First-principles data

Formula, Space group, Functional, net spin moment [Bohr magnetons per atom]
orthorhombic Zr2NbCTe, Cmcm, GGA-PBEsol, 0.00
tetragonal HfGeTe, P4/nmm, GGA-PBEsol, 0.00
tetragonal CuHgBeAlTe4, I-4, r²SCAN, 0.00
RbGaGe4Se10, I-4, r2SCAN+rVV10, 0.00